compound	space group	method	remark	result
PdAu2AgIn2	R3m	PBEsol	-	formation energy from the elements -0.10 eV atom⁻¹
Pb4Se3Te	Cm	GFN1-xTB (tight binding)	doubtful: the cells may differ in a second way, such as a distortion that only some of them made, so their differences needn't come from the stated change	mean atomic volume 27.8 Å³ per atom